Simulation summary

According to r2SCAN ΔSCF on r2SCAN+rVV10 geometries, a Hf atom (in C6H20HfN3O3Sn; bonded to 3 O and N, and to 2 O of the surface) of the adsorbed product of the step Hf-O-H* + Sn(NMe2)4 → Hf-O-Sn(NMe2)3* + HNMe2 (earlier: HfCl4 binds at O-H and loses Cl as HCl, then H2O replaces the grafted group's Cl with OH, releasing HCl (three times)) on α-cristobalite SiO2 (101) with silanol number αOH = 4.9 nm⁻² (single silanols) (coverage 0.61 per nm²) (remark: not checked against measurements; the product may have lower forms; less sure for a transition metal in a compound) has a Hf 4f7/2 core-level shift with respect to Hf bound to 4 Cl atoms in gaseous HfCl4 of -1.99 eV, an initial-state Hf 4f7/2 chemical shift referenced to Hf bonded to 4 Cl atoms in the free HfCl4 molecule of -1.52 eV and a final-state contribution to the Hf 4f7/2 core-level shift relative to Hf bonded to 4 Cl in gas-phase HfCl4 of -0.47 eV. At the HSE06 ΔSCF on r2SCAN+rVV10 geometries level, a surface Hf atom (bonded to 6 O, and to N of the adsorbate; 1.5 Å below the adsorbate-free surface's top heavy atom) beside the adsorbed product of the step O-H* + O-Hf(NEt2)3* → (O)2Hf(NEt2)2* + HNEt2 (earlier: Hf(NEt2)4 binds at O-H and loses NEt2 as HNEt2) on HfO2(-111) (monoclinic, hydroxylated, 2.3 terminal OH nm⁻² + 2.3 bridging OH nm⁻²) (coverage 0.76 per nm²) (remark: its lab check passed, but had no case like this; the product may have lower forms; less sure for a transition metal in a compound) shows an EB(Hf 4f7/2) − EB(substrate Hf 4f7/2) of -0.16 eV.